Computed values

crystal & case & functional & remark & segregation energy ΔE_seg from a bulk Ir substitutional site (negative if bound) [eV] \\
\hline
O segregated at the Σ3 (111)[1-10] symmetric tilt grain boundary in fcc Ir & substitutional at an Ir site 3.4 Å from the GB plane, one solute per 0.77 nm² & r²SCAN & this method missed its lab check; the solute relaxes over 1 Å off that site & -0.19 \\